Calculated properties

Ca3Au4 (R-3, rhombohedral), (11-20) face, another cut by DFT (PBE) => specific surface energy 0.68 J m-2